According to r2SCAN meta-GGA, HgIn₂PbCl₄ [#12] has a theoretical E_gap of 1.36 eV.